Crystal; Space group; System; Theory; Remark; Result
potassium molybdenum oxide (K2Mo2O7); C2/m; (021) surface; r2SCAN; perhaps lowered by a distortion; surface energy γ 0.22 J/m2
calcium hafnium oxide (Ca2HfO4); Pmc21; compare: mixture; PBEsol against the same mixture relaxed again; -; E(compound) − E(competing-phase mixture) in PBEsol 48 meV/atom
lithium strontium bromide (Li2SrBr4); Cmc21; -; HSE06; -; calculated min. direct gap 5.70 eV
titanium tungsten nitride (Ti3WN6); Ia-3; -; r2SCAN; -; calculated electronic band gap 0.90 eV
perovskite BaZrS3; Pnma; -; r²SCAN+rVV10; -; net magnetization 0.00 Bohr magnetons per atom
LiAlCr3VO8; R3m; -; r²SCAN+U; the magnetic order is undecided; net magnetization 0.00 Bohr magnetons per atom
cadmium tin selenide (CdSnSe2); Cmc21; V_Cd (q = 0); r2SCAN; -; change in total cell magnetization due to one vacancy 0.00 Bohr magnetons
lanthanum platinum boride (LaPt4B); P6/mmm; -; r2SCAN; -; calculated electronic band gap 0.00 eV